DFT results

Compound; Symmetry; Case; Method; Remark; Result
monoclinic As1 Au2 Cs3 K1 P1; Pm; +2% biaxial strain in the (001) plane, other dimensions held; r2SCAN; -; "strain energy per atom 3.132 meV/atom; mean biaxial stress (tension positive) 0.684 GPa"
hexagonal C2 Cu1 Li1 V4; P6̄m2; -; PBEsol; -; cell volume per atom 12 Å3/atom
tetragonal As1 Pd5 Sc1; P4/mmm; -; PBEsol+DMFT; -; "largest local d moment surviving at long times in the paramagnet 0.013 μ_B; largest unscreened (instantaneous) d-shell local moment 0.715 μ_B; quasiparticle mass enhancement factor m*/mb 1.021"
YSc2AlN4; Cmmm; +3.6% biaxial strain in the (010) plane, other dimensions held; HSE06; -; theoretical smallest valence-to-conduction band gap at the same k-point 1.365 eV
tetragonal Cd3 Sn1 Te4; I4̄2m; -; PBEsol; without LO-TO splitting; top zone-centre optical mode 145 cm-1
trigonal Ba2 Ca1 Sb2; P3̄m1; on the lattice of Ba2SrSb2; HSE12s; -; theoretical smallest valence-to-conduction band gap at the same k-point 0.810 eV
cubic Cu3 Ni1; Fm3̄m; -; PBEsol; doubtful: the cell is unstable against strain in DFT; "single-crystal elastic constant C11 166.5 GPa; single-crystal elastic constant C12 186.0 GPa; single-crystal elastic constant C44 132.5 GPa"
tetragonal Au1 Ba1 F1 Se1; P4/nmm; -; SG4; -; cell volume per atom 21 Å3/atom
orthorhombic Ge1 Pb3 S2 Se4 Sn2; Amm2; -; r2SCAN; -; Ge–neighbour distance averaged over the 6 closest atoms 2.961 Å
Sc3Hf2AlRh6; Immm; -3.6% biaxial strain in the (010) plane; MACE-MPA-0 (machine-learned potential); -; "strain energy per atom 21.24 meV/atom; mean biaxial stress (tension positive) -5.706 GPa"
tetragonal Bi1 In4 Ni1; P4/mmm; -; BEEF-vdW; -; "N(E) within ~0.2 eV of EF 0.456 states/eV per atom; Hill-averaged shear modulus GH 12.26 GPa; aggregate Young's modulus Y (VRH) 33.49 GPa; single-crystal elastic constant C11 62.22 GPa; single-crystal elastic constant C12 26.82 GPa; single-crystal elastic constant C13 30.49 GPa"
monoclinic Ba2 Cd1 Sn2 Zn1; C2/m; -; HSE06; -; heat of formation -0.6 eV/atom
monoclinic As1 P1 Sr2 Zn1; P2₁/m; -; PBEsol; -; cell volume per atom 27 Å3/atom
orthorhombic Cd1 Mg1 S1 Se1; Pmm2; -; r2SCAN; -; cell volume per atom 20 Å3/atom
W2MnCo3Ga2; I4mm; -; PBEsol; -; "ρ 12.54 g/cm³; average nearest-neighbor distance 2.501 Å; lattice parameter along the a axis 3.833 Å; unit-cell parameter c 13.32 Å; Co–neighbour distance averaged over the 12 closest atoms 2.594 Å; Mn–neighbour distance averaged over the 12 closest atoms 2.604 Å"
rhombohedral Ba2 O8 Sr1 V2; R3̄m; -; HSE06; -; "lattice parameter along the a axis 5.761 Å; unit-cell parameter c 20.96 Å; ρ 4.898 g/cm³; average nearest-neighbor distance 1.895 Å"